{"formula": "InGa2AlO6", "sg": "Cm", "case": "-2% uniaxial strain along [001]", "xc": "DFT (PBE)", "remark": "doubtful", "hole conductivity effective mass (directional harmonic mean) [mₑ]": 3.089}
{"formula": "InGa3O6", "sg": "Cm", "case": "+3% biaxial strain in the (010) plane", "xc": "DFT (PBE)", "hole conductivity effective mass (directional harmonic mean) [mₑ]": 4.375, "strain-induced change in total energy [meV per atom]": 17.01, "mean in-plane normal stress in the tension-positive convention [GPa]": 7.590}
{"formula": "monoclinic ordered Ge₁.₅Si₁.₅N₄", "sg": "Pm, no. 6", "case": "-0.75% biaxial strain in the (001) plane", "xc": "SCAN", "remark": "doubtful", "hole conductivity effective mass (directional harmonic mean) [mₑ]": 1.441}
{"formula": "rhombohedral Mg₆O₇Zn", "sg": "R-3m, no. 166", "xc": "DFT (PBE)", "hole conductivity effective mass (directional harmonic mean) [mₑ]": 1.733}
{"formula": "monoclinic As₂GeOSi", "sg": "P2₁, no. 4", "xc": "DFT (r2SCAN)", "remark": "doubtful", "hole conductivity effective mass (directional harmonic mean) [mₑ]": 0.620}
{"formula": "Cl₃Sc", "case": "two-dimensional structure", "xc": "DFT (PBE)", "remark": "doubtful", "hole conductivity effective mass (directional harmonic mean) [mₑ]": 1.315}
{"formula": "thortveitite-type Ge₂In₂O₇", "case": "at 6 GPa", "xc": "PBE+D3", "remark": "doubtful", "hole conductivity effective mass (directional harmonic mean) [mₑ]": 1.780}
{"formula": "trigonal La₂O₂Se", "sg": "P-3m1, no. 164", "case": "-1% uniaxial strain along [0001]", "xc": "DFT (PBEsol)", "hole conductivity effective mass (directional harmonic mean) [mₑ]": 0.992, "strain-induced change in total energy [meV per atom]": 0.823, "uniaxial stress (tension positive) [GPa]": -1.290}
{"formula": "K3NbO8", "sg": "I-42m", "xc": "DFT (r2SCAN)", "remark": "doubtful", "hole conductivity effective mass (directional harmonic mean) [mₑ]": 3.868}
{"formula": "orthorhombic Hf₂O₁₆Si₄SnZr", "sg": "Immm, no. 71", "xc": "DFT (PBE)", "hole conductivity effective mass (directional harmonic mean) [mₑ]": 1.771}
{"formula": "AgCu7O4", "sg": "C2/m", "xc": "DFT (PBEsol)", "hole conductivity effective mass (directional harmonic mean) [mₑ]": 0.782}
{"formula": "zircon-type ScPO4", "sg": "I41/amd", "case": "+1% biaxial strain in the (001) plane", "xc": "DFT-LDA", "hole conductivity effective mass (directional harmonic mean) [mₑ]": 2.388, "strain-induced change in total energy [meV per atom]": 1.940, "mean in-plane normal stress in the tension-positive convention [GPa]": 2.990}